Crystal; Symmetry; Functional; Electronic DOS in a window of about ±0.4 eV centered on the Fermi energy [states/eV per atom]
ZrNbC2; R-3m; r²SCAN; 0.287